First-principles data

Crystal & Symmetry & System & Theory & Remark & Result \\
\hline
Nb2Ga5Ge & P-4m2 & - & r²SCAN & - & calculated density 7.96 g cm⁻³; signed distance to the hull of all other phases (positive above) 95 meV/atom; cohesive energy 4.10 eV per atom; N(E$_{F}$) 0.50 per eV per atom \\
cadmium silicon arsenide (CdSiAs$_{2}$) & Pca2$_{1}$, No. 29 & - & a search for surface states (r2SCAN) & may differ on a face or cut of like energy & computed band gap narrowing due to unoccupied surface states 0.18 eV; computed intrusion of filled surface bands into the bulk gap 0.00 eV; computed combined extension of occupied and unoccupied surface states into the gap 0.18 eV \\
Sr-Au-Bi compound Sr$_{5}$AuBi$_{3}$ & P6$_{3}$/mcm, No. 193 & - & r2SCAN+rVV10 & - & mean atomic volume 34.5 Å^3/atom \\
copper titanium telluride CuTi$_{4}$Te$_{8}$ & P3m1, No. 156 & - & r²SCAN & - & bulk modulus K 32 GPa \\
ordered Cd$_{0.2}$Zn$_{0.8}$Te & P3m1, No. 156 & Li$_{Zn}$ center & r2SCAN+rVV10, against HSE06's band edges & - & min(E$_{T}$ − E$_{V}$, E$_{C}$ − E$_{T}$) for the deepest defect level 0.19 eV; E$_{C}$ − E$_{D}$ 1.82 eV; acceptor CTL w.r.t. VBM 0.19 eV \\
Mg-In compound Mg$_{3}$In$_{4}$ & Cmmm, No. 65 & (0 6 1) slab & r2SCAN+rVV10 & - & work function Φ 3.92 eV \\
magnesium hafnium zirconium nitride Mg$_{15}$Hf$_{16}$ZrN$_{32}$ & P-4m2, No. 115 & (0 0 1) slab & r²SCAN & - & specific surface energy 1.41 J m⁻² \\
Cu5O3 & P-3m1 & - & r²SCAN & - & calculated density 5.87 g cm⁻³; signed distance to the hull of all other phases (positive above) 103 meV/atom; cohesive energy 3.97 eV per atom; N(E$_{F}$) 0.52 per eV per atom \\